First-principles data

When a Hf<sub>4</sub>AuGaN<sub>2</sub>(11-20) slab in P-6m2 (8.0-Å-thick slab) is calculated with HSE06, the calculated band gap is 0.00 eV.

When Zn5HgSe4Te2 in P31m is calculated with BEEF-vdW (remark: doubtful: it includes the strain energy of another functional's geometry), the energy of mixing from Hg3Se2Te and Zn3Se2Te in the P31m structure is 3.126 meV/atom.

When CsHgBrI<sub>2</sub> in P2<sub>1</sub>/m is calculated with PBEsol, the mean electron mass is 0.58 electron masses.

We ran r2SCAN+SOC on the (100) surface of MgPt2Si2 in C2/m (9.9 Å film) and found that its surface energy is 1.44 J/m².